Computed values

We ran HSE06 on the complex formed by a H interstitial and a B-on-N antisite in h-BN in P6_3/mmc (at the measured lattice, charge 0, spin 1/2, about Cs symmetry, nucleus: B with 2 N at 1.43 to 1.44 Å and 1 B at 1.59 Å, 1.59 Å from the atom with the most spin, mean of 2 alike) and found that its quadrupole coupling eQVzz/h of ¹¹B is 4.51 MHz, its field-gradient asymmetry η is 0.34, its net spin on the atom (in its Voronoi cell) is 0.026 electrons, its net s spin on the atom (in its PAW sphere) is -0.003 electrons and its net p spin on the atom (in its PAW sphere) is 0.003 electrons.